Relaxed structures from a DFT study of the reaction Rh(CH2CHCH2)(CO)2* → Rh(CO)2* + CH2CHCH2* on Rh(111) precovered with 6.0 NH per nm²

They can include metastable forms and reference structures, such as a clean host or a free molecule. Learned potentials proposed many of the starting structures, and made any amorphous part.

A slab (H6N6Rh64), relaxed in rev-vdW-DF2 with the first 32 atoms held:
76
Lattice="10.7803 0 0 -5.3901 9.336 0 0 0 25" pbc="T T F"
Rh 0 1.556 6
Rh 2.695 1.556 6
Rh 5.39 1.556 6
Rh 8.085 1.556 6
Rh -1.347 3.89 6
Rh 1.347 3.89 6
Rh 4.043 3.89 6
Rh 6.738 3.89 6
Rh -2.695 6.224 6
Rh 0 6.224 6
Rh 2.695 6.224 6
Rh 5.39 6.224 6
Rh -4.043 8.558 6
Rh -1.348 8.558 6
Rh 1.348 8.558 6
Rh 4.043 8.558 6
Rh 1.347 0.778 8.2
Rh 4.043 0.778 8.2
Rh 6.738 0.778 8.2
Rh 9.433 0.778 8.2
Rh 0 3.112 8.2
Rh 2.695 3.112 8.2
Rh 5.39 3.112 8.2
Rh 8.085 3.112 8.2
Rh -1.347 5.446 8.2
Rh 1.347 5.446 8.2
Rh 4.043 5.446 8.2
Rh 6.738 5.446 8.2
Rh -2.695 7.78 8.2
Rh 0 7.78 8.2
Rh 2.695 7.78 8.2
Rh 5.39 7.78 8.2
Rh -0.006 9.328 10.337
Rh 2.684 0.007 10.379
Rh 8.098 0.001 10.352
Rh -1.345 2.329 10.379
Rh 1.338 2.327 10.383
Rh 4.028 2.336 10.362
Rh 6.742 2.336 10.362
Rh 0.006 4.651 10.371
Rh 2.696 4.663 10.375
Rh 5.395 4.683 10.39
Rh 8.085 4.665 10.367
Rh -1.36 6.995 10.366
Rh 1.357 6.993 10.362
Rh 4.052 7.005 10.362
Rh 6.73 7.005 10.363
Rh 5.389 9.335 10.414
Rh 5.425 1.522 12.525
Rh 6.756 3.839 12.518
Rh -0.005 6.265 12.543
Rh -1.292 8.566 12.518
Rh 1.279 8.553 12.514
Rh 8.008 1.552 12.603
Rh -1.383 3.94 12.59
Rh 4.098 3.872 12.552
Rh -2.642 6.185 12.58
Rh 2.643 6.23 12.565
Rh 2.755 1.558 12.724
Rh 1.359 3.955 12.74
Rh 5.378 6.176 12.72
Rh -3.983 8.506 12.67
Rh 3.975 8.518 12.701
Rh -0.041 1.544 12.98
N 1.481 0.659 13.937
N 9.183 0.725 13.921
N 2.838 3.194 13.868
N -0.102 3.315 13.92
N -3.931 6.905 13.857
N 3.914 6.911 13.878
H 9.05 0.698 14.94
H 2.858 3.191 14.895
H -0.146 3.433 14.939
H -3.906 6.902 14.884
H 3.878 6.899 14.905
H 1.594 0.594 14.958
